[r2SCAN+D3(BJ)] orthorhombic Be2Zn2Se3Te in Pmm2: effective mass of electrons = 0.30 m_0
[DFT-r2SCAN] fluorite-type cobalt disilicide in Fm-3m, substitutional Ni on the Co site, 1 of 8 replaced: substitutional energy = -0.16 eV
[HSE06@PBE] monoclinic W2MoS3Se3 in Cm, two-dimensional (2D) nanosheet, thickness 1 layer (remark: doubtful): IP = 5.71 eV
[DFT-PBE] zinc-blende GaAs in F-43m, (110) surface, 10.2 Å film: calculated bandgap = 0.86 eV [experiment: bulk GaAs (F-43m): band gap = 1.43 eV (bulk)]
[DFT-PBE] orthorhombic PbGeCl4 in Pmn2_1: effective mass of electrons = 0.72 m_0
[MACE-MPA-0 (machine-learned potential)] tetragonal VFe2Co in P4/mmm, (110) face, 4.0 Å slab: surface energy = 2.32 J/m^2
[SCAN] monoclinic AlGa7As4Sb4 in Pm (remark: doubtful: it includes the strain energy of another functional's geometry): E_form = -0.25 eV atom⁻¹
[MACE-MPA-0 (machine-learned potential)] rhombohedral SnSi4C5 in R3m: compression modulus = 190 GPa
[WC] Fe2PtNi in Pmmm, (110) surface, 4.2 Å film: total magnetic moment per atom = 1.72 μ_B/atom
[DFT-PBE] trigonal AuCoAs2 in P-3m1, (11-20) face, 7.7 Å slab: DOS within ~0.2 eV of EF = 0.653 states/eV per atom
[optB86b-vdW] triclinic Bi3SbSeTe5 in P1: calculated bandgap = 0.19 eV
[DFT-PBE] orthorhombic TaNbN2 in Imm2, (100) face, 4.4 Å slab: avg. NN distance rNN = 2.109 Å, distance between the top and bottom atomic planes of the slab = 2.827 Å, closest atom–atom distance = 2.048 Å
[DFT-r2SCAN] Hf2GeSiTe2 in P-4m2 (remark: doubtful: it relaxed to a cell whose proportions differ from the given one's by over 8%): DOS within ~0.4 eV of EF = 0.214 states/eV per atom
[DFT (LDA)] trigonal SnSi5C4Ge2 in P3m1, substitutional B on the C site (site 4 of 4), 1 of 12 replaced (remark: doubtful: it includes the strain energy of another functional's geometry): substitutional energy = -0.61 eV
[DFT-PBEsol] stannite-type CuZn2InSe4: length of lattice vector a = 5.701 Å, c = 11.43 Å
[DFT (LDA)] wurtzite BP in P63mc, Ga substituting for B, 1 in 18 (remark: doubtful: it includes the strain energy of another functional's geometry): substitutional energy = 2.02 eV